{"compound": "hafnium monosulfide", "space_group": "P63/mmc, no. 194", "system": "using the TiS cell parameters", "method": "r2SCAN", "average DOS within approximately ±0.2 eV of the Fermi level [states/eV per atom]": 0.388, "mean magnitude of the group velocity on the Fermi surface [10⁵ m/s]": 4.827}
{"compound": "ordered InSbS1.5Te1.5", "space_group": "R-3m, no. 166", "system": "using the Bi2Sb2S3Te3 cell parameters", "method": "optB88-vdW", "remark": "doubtful", "average DOS within approximately ±0.2 eV of the Fermi level [states/eV per atom]": 0.259}
{"compound": "ZrCoNiSi2", "space_group": "I-4m2, no. 119", "system": "-1% uniaxial strain parallel to [001]", "method": "LAK", "average DOS within approximately ±0.2 eV of the Fermi level [states/eV per atom]": 0.342, "spin polarization near EF [%]": 10.12, "largest local spin magnetic moment μ_spin [Bohr magnetons]": 1.186}
{"compound": "MgHfAg2", "space_group": "Fm-3m, no. 225", "method": "HSE06", "average DOS within approximately ±0.2 eV of the Fermi level [states/eV per atom]": 0.388, "mean magnitude of the group velocity on the Fermi surface [10⁵ m/s]": 6.790}
{"compound": "TaV2N3", "space_group": "R32, no. 155", "system": "using the TaW2N3 cell parameters", "method": "LDA (VWN)", "average DOS within approximately ±0.2 eV of the Fermi level [states/eV per atom]": 0.105}
{"compound": "Cu2In2Sn", "space_group": "P-3m1", "method": "LDA (VWN)", "average DOS within approximately ±0.2 eV of the Fermi level [states/eV per atom]": 0.327}
{"compound": "HfTiMoNi", "space_group": "F-43m, no. 216", "method": "MS1", "average DOS within approximately ±0.2 eV of the Fermi level [states/eV per atom]": 0.478, "mean magnitude of the group velocity on the Fermi surface [10⁵ m/s]": 3.420}
{"compound": "ZrVRu2", "space_group": "P4/mmm", "method": "HSE06", "average DOS within approximately ±0.2 eV of the Fermi level [states/eV per atom]": 0.462, "spin polarization near EF [%]": 65.78, "largest local spin magnetic moment μ_spin [Bohr magnetons]": 1.759}
{"compound": "ordered Al0.5Ga0.5NbSb", "space_group": "P-4m2, no. 115", "method": "r2SCAN", "average DOS within approximately ±0.2 eV of the Fermi level [states/eV per atom]": 0.464}
{"compound": "Ta2Co3Cu", "space_group": "R-3m", "system": "+4.5% shear strain between [0001] and [1-100]", "method": "r2SCAN", "average DOS within approximately ±0.2 eV of the Fermi level [states/eV per atom]": 0.911, "strain energy [meV/atom]": 8.546, "shear stress [GPa]": 4.910}
{"compound": "NbAu", "space_group": "P4/mmm", "method": "LDA", "average DOS within approximately ±0.2 eV of the Fermi level [states/eV per atom]": 0.900, "mean magnitude of the group velocity on the Fermi surface [10⁵ m/s]": 5.322}
{"compound": "Nb2RhNiCu2Al2", "space_group": "P-4m2", "method": "SG4", "average DOS within approximately ±0.2 eV of the Fermi level [states/eV per atom]": 0.419}